At the DFT (r2SCAN) level, a neutral Hf vacancy in Ca2HfIr3 in P63/mmc (36-atom cell) shows a density of states within about 0.4 eV of the Fermi level of 0.613 states/eV per atom.